Simulation summary

compound; system; theory; remark; result
hydroxylated α-Al₂O₃(0001) surface bearing 15.3 bridging OH per nm²; reaction O-H* + Y(MeCp)3 → O-Y(MeCp)2* + MeCpH (first ligand exchange), in-plane supercell area of 1.37 nm²; r²SCAN+rVV10; -; "H-C distance at the transition state (a bond that the reaction forms) 1.30 Å; Y-O distance at the transition state (a bond that the reaction forms) 2.52 Å; O-H distance at the transition state (a bond that the reaction breaks) 1.43 Å; Y-C distance at the transition state (a bond that the reaction breaks, shortest of 5) 2.64 Å; Y-C distance at the transition state (a bond that the reaction breaks, longest of 5) 4.10 Å; lower bound on the transition state's imaginary frequency 861 cm-1"
otherwise clean GaN(10-10), with one Al atom in the nearest like top site that isn't bonded to the site; "reaction NH3(g) + CH3* → NH2* + CH4(g) (exchange with a surface group; the molecule's H atom bonds to the surface group's C atom, and the rest of the molecule stays on the surface) at a surface Ga atom, a neighbouring N bears H, 1.32 nm² cell"; r²SCAN+rVV10; -; "H-C distance at the transition state (a bond that the reaction forms) 1.25 Å; N-H distance at the transition state (a bond that the reaction breaks) 1.60 Å; Ga-C distance at the transition state (a bond that the reaction breaks) 2.25 Å; lower bound on the transition state's imaginary frequency 691 cm-1"
α-cristobalite SiO₂(101) with a single-silanol density of 4.9 nm⁻²; "reaction Ga-O-H* + ZnEt2 → Ga-O-ZnEt* + C2H6 (next cycle's ligand exchange; following O-H* + GaMe3 → O-GaMe2* + CH4 and then O-GaMe2* + H2O → O-GaMe(OH)* + CH4 and then O-GaMe(OH)* + H2O → O-Ga(OH)2* + CH4; the grafted Ga is bonded to one O and one OH of the surface), in-plane supercell area of 1.63 nm²"; r²SCAN+rVV10; the starting surface has a lower form; "H-C distance at the transition state (a bond that the reaction forms) 1.45 Å; Zn-O distance at the transition state (a bond that the reaction forms) 2.04 Å; O-H distance at the transition state (a bond that the reaction breaks) 1.24 Å; Zn-C distance at the transition state (a bond that the reaction breaks) 2.15 Å; lower bound on the transition state's imaginary frequency 1297 cm-1"
hydroxylated monoclinic HfO₂ (001) with a bridging OH density of 7.6 nm⁻²; "reaction O-H* + O-Mg(C5H5)* → (O)2Mg* + CpH (later ligand exchange; following O-H* + MgCp2 → O-Mg(C5H5)* + CpH; the grafted Mg is bonded to two O and one OH of the surface), in-plane supercell area of 1.06 nm²"; r²SCAN+rVV10; -; "H-C distance at the transition state (a bond that the reaction forms) 1.26 Å; O-H distance at the transition state (a bond that the reaction breaks) 1.44 Å; Mg-C distance at the transition state (a bond that the reaction breaks, shortest of 5) 2.38 Å; Mg-C distance at the transition state (a bond that the reaction breaks, longest of 5) 2.90 Å; lower bound on the transition state's imaginary frequency 621 cm-1"